Simulation summary

Fm-3m erbium arsenide (100)/P-3m1 tantalum hemicarbide (0001) junction
functional: r2SCAN+rVV10
W_sep: 2.75 J m⁻²
minimum interfacial distance: 2.64 Å
Φ(ErAs) − Φ(Ta2C): -0.970 eV

P6/mmm SrPd5(10-10)/P-4m2 Si3Ge(210) [diamond structure (310)] junction
functional: r2SCAN+rVV10
remark: this method failed a lab check: work of separation
W_sep: 3.90 J m⁻²

F-43m zinc telluride (110)/R-3m KNdTe2(10-11) junction
functional: r2SCAN+rVV10
W_sep: 0.198 J m⁻²
minimum interfacial distance: 2.73 Å
interface dipole barrier: 0.903 eV

Fm-3m platinum(110)/P6_3/mcm Sc5Si3(10-10) junction, lattice match 3
functional: r2SCAN+rVV10
W_sep: 5.55 J m⁻²
minimum interfacial distance: 2.33 Å
Φ(Pt) − Φ(Sc5Si3): 2.06 eV